Simulation summary

r2SCAN ΔSCF on r2SCAN+rVV10 geometries predicts that a surface O atom (bonded to 2 Hf, and to C of the adsorbate; 0.1 Å below the adsorbate-free surface's top heavy atom) beside reacted hexafluorobutadiene (split into C4F5 (on Hf and O) and F (on Hf)) on fluorinated (001)-oriented m-HfO2 slab with 7.6 bridge-bonded F atoms per nm² (at a coverage of 0.95/nm²) (remark: its lab check passed, but had no case like this; one of several forms of this termination; the surface is metastable, as it has a lower form; other products may be lower) has an O 1s core ionization energy (relative to the vacuum level of the surface with no adsorbate, calibrated using one experimental peak) of 538.26 eV, an O 1s core-level shift with respect to the substrate line of 1.82 eV, an initial-state contribution to the O 1s core-level shift relative to the substrate peak of 1.10 eV and a core-hole screening contribution to the O 1s BE shift relative to the substrate signal of 0.72 eV.
HSE06 ΔSCF on r2SCAN+rVV10 geometries predicts that a surface O atom (bonded to H and Zn, and to Hf of the adsorbate; accepting an H bond from O; 0.1 Å above the adsorbate-free surface's top heavy atom) beside the adsorbed product of the step O-H* + Hf(NEtMe)4 → O-Hf(NEtMe)3* + HNEtMe on hydroxylated hexagonal (wurtzite) ZnO(10-10) with terminal OH at 3.0, bridging OH at 3.0 and H2O at 3.0 per nm² (at a coverage of 0.75/nm²) (remark: its lab check passed, but had no case like this; the product may have lower forms) has an O 1s core ionization energy (relative to the vacuum level of the surface with no adsorbate, calibrated using one experimental peak) of 536.51 eV and an O 1s core-level shift with respect to the substrate line of 1.56 eV.
PBEsol ΔSCF on r2SCAN+rVV10 geometries gives a surface O atom (bonded to Al, and to C of the adsorbate; 2.0 Å below the adsorbate-free surface's top heavy atom) beside reacted CF2 (split into CF (on Al and O) and F (on Al)) on a-Al2O3 (7.2 F/nm²) (at a coverage of 0.90/nm²) (remark: its lab check passed, but had no case like this; one small patch, and a learned potential made the glass; the surface is metastable, as it has a lower form; other products may be lower) an O 1s core ionization energy (relative to the vacuum level of the surface with no adsorbate, calibrated using one experimental peak) of 540.03 eV and an O 1s core-level shift with respect to the substrate line of 2.29 eV.
r2SCAN ΔSCF on r2SCAN+rVV10 geometries gives an O atom (bonded to O and Si of the surface) of adsorbed atomic O on α-cristobalite SiO2(101) bearing 4.9 Si-H bonds per nm² (at a coverage of 0.61/nm²) (remark: its lab check passed, but had no case like this; at best metastable, as a reacted form is lower; a bond of the surface opens; less sure, as electrons probably drifted into a level that the hole pulls down) an O 1s core ionization energy (relative to the vacuum level of the surface with no adsorbate, calibrated using one experimental peak) of 538.76 eV, an O 1s core-level shift with respect to the substrate line of 1.03 eV and a core-hole screening contribution to the O 1s BE shift relative to the substrate signal of -0.47 eV.